* a free-standing (111) film of 5 cation layers cut from polar orthorhombic (Pca21) Hf0.5Zr0.5O2, polar axis c, Hf and Zr in alternate planes, with 4 HF taken up on each face per 45 Å² cell: r2SCAN on r2SCAN+rVV10 geometries (remark: not checked against measurements; some molecules are loosely bound and turn easily; sensitive to the arrangement of H) vacuum level difference between the polar faces (positive minus negative) -2.49 eV